Computed values

TaGe [P6_3/mmc, #194] by r2SCAN => Fermi-surface average of v_F 5.379 10⁵ m/s
WMoSe2Te2 [P-6m2], +2.4% biaxial strain in the (0001) plane, other dimensions held by rev-vdW-DF2 => lowest optical phonon frequency at Γ (imaginary shown as negative) 21.75 cm-1
MoVN2 [P4/mmm, #123], on the lattice of ZrVN2 by PBEsol => ⟨d_NN⟩ 2.178 Å, average Mo-site bond length (6 nearest neighbors) 2.181 Å
AlPN2 [P-6m2, #187] by PBE+D3(BJ) => mean atomic volume 12.2 Å³ per atom